With PBEsol, we obtain for an orthorhombic MnFe₇(010) slab (No. 65) (9.8 Å thick film) (remark: doubtful) a mean density of states in a window of roughly ±0.2 eV centred on E_F of 1.101 states/eV per atom, a spin polarization ratio near the Fermi energy of 20.01 % and a maximum local spin moment of 2.517 μB.